According to hybrid DFT (HSE06), MgAgScSe3 (Cm, #8) (remark: doubtful) has a hole conductivity effective mass (directional harmonic mean) of 1.286 mₑ.
At the hybrid DFT (HSE06) level, inverse spinel MgFe2O4 (Imma, #74) shows a net magnetic moment μ of 0.0 μ_B/atom. In the lab, MgFe2O4 (spinel, Fd-3m) shows a saturation moment per atom of 0.157 μB (extrapolated to 0 K).
According to hybrid DFT (HSE06), LiYPo2 (R-3m) has a calculated band gap of 1.2 eV.
According to r2SCAN+D3(BJ), YOI (R-3m, #166) has an electron effective mass m* of 1.24 mₑ.
According to DFT (r2SCAN), YScOS2 (P4/nmm) (on the lattice of LaScOS2) has a calculated band gap of 0.7 eV.
At the HLE16 level, KMgCuO2 (P2/c, #13) shows an electron effective mass m* of 0.80 mₑ.
At the optPBE-vdW level, MgCu2SiTe4 (Amm2, #38) shows a N(E) within ~0.2 eV of EF of 0.287 states/eV per atom.
According to hybrid DFT (HSE06), Ti2WP2 (P4/mbm, #127) has a volume per atom of 14 A^3/atom.
According to AM05, Pb3FeNb2O9 (P-3m1, #164) has a N(E) within ~0.4 eV of EF of 0.198 states/eV per atom, a spin polarization P close to the Fermi level of -89.19 % and a highest spin moment of any atom of 3.639 μ_B.
According to MACE-MPA-0 (machine-learned potential), NaLaPb2O6 (P4/mmm, #123) (remark: without LO-TO splitting) has a top zone-centre optical mode of 600 cm^-1.
At the PET-OMAD-S (machine-learned potential) level, Ta5In3 (Cmmm, #65) shows a volume per atom of 19 A^3/atom.
According to rVV10, C4Br4S3 (P-1, #2) (remark: doubtful) has a hole conductivity effective mass (directional harmonic mean) of 2.632 mₑ.
According to BEEF-vdW, WCu7 (Fm-3m) (on the lattice of WCo7) has a N(E) within ~0.2 eV of EF of 0.788 states/eV per atom, a spin polarization P close to the Fermi level of -24.77 % and a highest spin moment of any atom of 0.736 μ_B.
At the DFT-PBEsol level, alpha-quartz SiO2 (+1.2% shear deformation between [11-20] and [0001]) shows a median photon energy of the optical transitions of 12.79 eV, a strain-induced change in total energy of 0.301 meV/atom and a σ_shear of 0.637 GPa.
At the vdW-DF-C09 level, Li2PtH6 (Fm-3m, #225) (+1% strain applied along the [110] axis) shows a volume per atom of 8 A^3/atom.
At the EAM (force field) level, Mo5W4Al (P4/mmm, #123) (remark: without LO-TO splitting) shows a top zone-centre optical mode of 273 cm^-1.
According to MACE-MPA-0 (machine-learned potential), ThSnTe3 (P21/m) has a bulk modulus K of 36 GPa.
According to PBEsol+DMFT, Nb2PdS4 (C2/m, #12) has a largest local d moment surviving at long times in the paramagnet of 0.128 μ_B, a largest instantaneous d-shell moment m_inst of 1.671 μ_B and a quasiparticle mass renormalization of 1.138.
At the DFT (r2SCAN) level, Ti3Te (Pm-3n, #223) (under uniaxial strain of +2% in the [001] direction, other dimensions fixed) shows a nearest-neighbor distance averaged over all atoms of 2.670 angstrom, a shortest Te–X distance (X in the first shell) of 2.901 angstrom and a longest Te–X distance (X = first-shell neighbor) of 2.938 angstrom.
According to HSEsol, Nb2AlN (P63/mmc) has a N(E) within ~0.2 eV of EF of 0.197 states/eV per atom.
According to PET-MAD-S 1.6 (machine-learned potential), Sn2GeSeTe2 (P3m1, #156) has a minimum optical phonon frequency ω_min at the Γ point (imaginary modes negative) of 26.71 cm^-1.
At the DFT-PBEsol level, BePb4S3Se2 (I4/mmm, #139) shows a calculated band gap of 0.6 eV.
At the DFT (r2SCAN) level, SrAuAs (P63/mmc, #194) (same cell size and shape as SrAuP) shows a stiffness matrix element C44 of 35.53 GPa, a Poisson's ratio νH in the Hill approximation of 0.286, a polycrystalline longitudinal sound velocity of 4.149 km/s, a polycrystalline transverse sound velocity of 2.273 km/s and a θD from the mean sound velocity of 264.6 K.
At the HSE12s level, Ni6Cu2Zn (Fmmm, #69) (remark: doubtful: it relaxed to a cell whose proportions differ from the given one's by over 8%) shows a net magnetic moment μ of 0.7 μ_B/atom.
According to hybrid DFT (HSE06), zinc-blende CdTe (F-43m) (+1.5% shear strain between [001] and [110]) has a nearest-neighbor distance averaged over all atoms of 2.837 angstrom, a shortest Te–X distance (X in the first shell) of 2.837 angstrom and a longest Te–X distance (X = first-shell neighbor) of 2.846 angstrom.
At the GAM level, GaAl3P4 (Pmm2, #25) (biaxially strained by -1.5% in the (100) plane) shows a minimum optical phonon frequency ω_min at the Γ point (imaginary modes negative) of 99.48 cm^-1, a ⟨ε∞⟩ of 7.767 and a polarization-averaged long-wavelength refractive index of 2.787.
According to DFT (r2SCAN), NaAgTlPO4 (I-4, #82) (same cell size and shape as KNaTlPO4) has an electron effective mass m* of 0.66 mₑ.
According to DFT-PBEsol, CrV2CN2 (I4/mmm, #139) (remark: not the ground state) has a stiffness matrix element C13 of 138.0 GPa, a stiffness matrix element C33 of 470.0 GPa, a stiffness matrix element C44 of 131.9 GPa, a highest spin moment of any atom of 1.123 μ_B, a Poisson's ratio νH in the Hill approximation of 0.261 and a polycrystalline longitudinal sound velocity of 8.786 km/s.
At the vdW-DF-cx level, VNi6Si (P4/mmm, #123) shows a calculated band gap of 0.0 eV.
According to DFT (r2SCAN), Co3Pd2Si5 (P4/mmm, #123) has a N(E) within ~0.2 eV of EF of 0.698 states/eV per atom, a G_VRH of 29.44 GPa, an aggregate Young's modulus Y (VRH) of 84.25 GPa, a stiffness matrix element C11 of 244.6 GPa, a stiffness matrix element C12 of 186.8 GPa and a stiffness matrix element C13 of 178.5 GPa.
According to hybrid DFT (HSE06), CaMgCu4O6 (Pmm2, #25) has a calculated band gap of 0.0 eV.
According to hybrid DFT (HSE06), W2Mo2NbCrC6 (Cm, #8) (biaxially strained by -3.6% in the (001) plane) has a calculated band gap of 0.0 eV.